First-principles data

amorphous In-Ga oxide (In:Ga = 1:5), O atom (bonded to 1 In and 2 Ga; 3.32 Å from the defect) at an O vacancy (charge 0; the missing O was bonded to 3 Ga; nearest metals Ga at 1.5 Å, Ga at 1.8 Å, Ga at 2.1 Å, Ga at 3.2 Å and Ga at 3.5 Å)
functional: HSE06 on r²SCAN geometries
remark: such values missed their lab check; a learned potential made the glass
¹⁷O quadrupole coupling constant (C_Q): 4.89 MHz

amorphous phase of InGaZnO4 (270 K/ps quench), O atom (bonded to 3 In; 3.74 Å from the defect) at an O vacancy holding one H (charge -1; as H on metal; the missing O was bonded to 2 In and 1 Ga; nearest metals Zn at 1.5 Å, In at 1.9 Å, Zn at 2.1 Å, Zn at 2.6 Å and Ga at 3.0 Å)
functional: r2SCAN meta-GGA
remark: such values missed their lab check; a learned potential made the glass; metals trap two of the electrons, and in HSE06 such forms are almost never as stable as charge +1; includes a lasting rearrangement of the glass
¹⁷O quadrupole coupling constant (C_Q): 4.97 MHz
EFG tensor asymmetry: 0.45

amorphous phase of In-Ga-Zn-O with 1:1:4 cation stoichiometry, O atom (bonded to 1 Ga and 2 Zn; to 1 In, 1 Ga and 2 Zn without the defect; 2.75 Å from the defect) at an O vacancy (charge 0; the missing O was bonded to 2 In and 2 Zn; nearest metals In at 1.8 Å, In at 2.2 Å, Zn at 2.4 Å, Zn at 3.0 Å and Zn at 3.4 Å)
functional: r2SCAN meta-GGA
remark: such values missed their lab check; a learned potential made the glass; it may ionize in a larger cell; the sign means little, as η is near 1
¹⁷O quadrupole coupling constant (C_Q): 3.53 MHz
EFG tensor asymmetry: 0.91

amorphous phase of In-Ga-Zn-O with 5:1:6 cation stoichiometry, O atom (bonded to 1 In, 1 Ga and 1 Zn; 2.96 Å from the defect) at an O vacancy holding one H (charge +1; as H on metal; the missing O was bonded to 1 In, 1 Ga and 1 Zn; nearest metals Ga at 1.8 Å, In at 2.0 Å, Zn at 2.8 Å, In at 3.4 Å and Zn at 3.7 Å)
functional: LAK on r²SCAN geometries
remark: such values missed their lab check; a learned potential made the glass
¹⁷O quadrupole coupling constant (C_Q): 3.64 MHz

amorphous In2O3, O atom (bonded to 3 In at 2.02 to 2.11 Å), defect-free, quenched sample 1
functional: r²SCAN with semicore states
remark: such values missed their lab check; a learned potential made the glass
¹⁷O quadrupole coupling constant (C_Q): 4.76 MHz

amorphous In-Ga-Zn oxide (In:Ga:Zn = 3:1:2), O atom (bonded to 2 In and 2 Zn at 1.99 to 2.15 Å), defect-free, quenched sample 1
functional: r²SCAN with semicore states
remark: such values missed their lab check; a learned potential made the glass
¹⁷O quadrupole coupling constant (C_Q): 1.71 MHz

a-Ga-Zn-O (cation ratio Ga:Zn = 1:2), O atom (bonded to 2 Ga and 1 Zn; 3.27 Å from the defect) at an O vacancy (charge 0; the missing O was bonded to 1 Ga and 2 Zn; nearest metals Zn at 1.4 Å, Ga at 1.5 Å, Zn at 2.2 Å, Ga at 3.2 Å and Ga at 3.5 Å)
functional: LAK on r²SCAN geometries
remark: such values missed their lab check; a learned potential made the glass; the sign means little, as η is near 1
¹⁷O quadrupole coupling constant (C_Q): 4.56 MHz

amorphous phase of In-Ga-Zn-O with 1:2:1 cation stoichiometry, O atom (bonded to 3 Ga at 1.85 to 1.95 Å), pristine structure from quench run 4
functional: r2SCAN meta-GGA
remark: such values missed their lab check; a learned potential made the glass
¹⁷O quadrupole coupling constant (C_Q): 6.06 MHz
EFG tensor asymmetry: 0.26